{"formula": "amorphous InGaZnO4 of low density (5.53 g/cm³)", "case": "O atom (bonded to 1 In and 2 Ga; 2.74 Å from the defect) at an O vacancy (charge 0; the missing O was bonded to 2 In and 1 Ga; nearest metals Ga at 1.2 Å, In at 1.8 Å, In at 2.6 Å, Ga at 3.3 Å and Zn at 3.6 Å)", "xc": "r²SCAN", "remark": "not checked against measurements; a learned potential made the glass; with the core hole its sign may differ", "initial-state O 1s binding energy relative to the average for oxygen in the defect-free film [eV]": -0.49, "initial-state chemical shift of the O 1s XPS binding energy from the same atom's defect-free value [eV]": -0.17}